Computed values

N12 gives Ta2Mn4FeIr (space group Pm, no. 6) (remark: not the ground state; doubtful: it includes the strain energy of another functional's geometry) a formation enthalpy of -0.1 eV/atom. MS0 gives Ag2SnS2Te (space group Cmc21) (remark: doubtful: it includes the strain energy of another functional's geometry) a formation enthalpy of -0.2 eV/atom. HSE predicts that NbMnAl (space group P63/mmc, no. 194) (ferromagnetically ordered) (remark: doubtful) has a formation enthalpy of -0.2 eV/atom. GGA-PBEsol predicts that W2Au (space group C2/m, no. 12) has a formation enthalpy of 0.3 eV/atom. GGA-PBEsol gives Ca8Pd (space group Fm-3m, no. 225) a formation enthalpy of -0.2 eV/atom. LAK predicts that CrRuFe2P4 (space group Pm, no. 6) (remark: doubtful: it includes the strain energy of another functional's geometry) has a formation enthalpy of -0.2 eV/atom. DFT-LDA predicts that In4AlP3As2 (space group Imm2, no. 44) (remark: doubtful: it includes the strain energy of another functional's geometry) has a formation enthalpy of -0.3 eV/atom. HSE gives Ba2NiPdO6 (space group R3, no. 146) a formation enthalpy of -1.3 eV/atom. GGA-PBEsol gives Mg2TaSe3 (space group P-3m1, no. 164) a formation enthalpy of -0.8 eV/atom. rVV10 gives C2H9N4O4As (space group Cc, no. 9) a formation enthalpy of -0.6 eV/atom. GGA-PBEsol gives Co3PtCu3 (space group Imm2, no. 44) a formation enthalpy of 0.1 eV/atom. DFT-LDA predicts that RuAg4Cu5 (space group P3m1) (remark: doubtful: it includes the strain energy of another functional's geometry) has a formation enthalpy of 0.2 eV/atom. GGA-PBEsol gives Hf4Ni (space group Ibam) a formation enthalpy of -0.1 eV/atom. N12 gives InFeRh4Al2 (space group P4/mmm, no. 123) (remark: not the ground state) a formation enthalpy of -0.6 eV/atom. PET-MAD-S 1.6 (machine-learned potential) predicts that PbHgSe2 (space group P3m1, no. 156) has a formation enthalpy of -0.4 eV/atom. r²SCAN predicts that Lu4Sb2BiAs (space group R-3m, no. 166) (R-3m chemical order, 20% hetero-pairs) has a formation enthalpy of -1.2 eV/atom. r²SCAN predicts that HfS2 (space group Pa-3) (remark: doubtful: it includes the strain energy of another functional's geometry) has a formation enthalpy of -1.6 eV/atom. r²SCAN predicts that PbAl2HfO6 (space group Amm2) has a formation enthalpy of -3.0 eV/atom. r²SCAN gives SnGeSeTe (space group Pmmm, no. 47) a formation enthalpy of -0.1 eV/atom. vdW-DF2 predicts that CuIn2S4 (space group I-4, no. 82) (remark: doubtful: it includes the strain energy of another functional's geometry) has a formation enthalpy of -0.5 eV/atom. mBEEF predicts that Hf3Zr3NiSb2 (space group P-62m) (remark: doubtful: it includes the strain energy of another functional's geometry) has a formation enthalpy of -0.7 eV/atom. optB86b-vdW gives Mg6Ni2Ag (space group P-3m1, no. 164) (remark: doubtful: it includes the strain energy of another functional's geometry) a formation enthalpy of -0.1 eV/atom. rVV10 gives C5H3Br2N (space group Fmm2, no. 42) a formation enthalpy of -0.1 eV/atom. PET-OMat-S (machine-learned potential) predicts that Fe4CoNi3B4 (space group Amm2, no. 38) has a formation enthalpy of -0.3 eV/atom.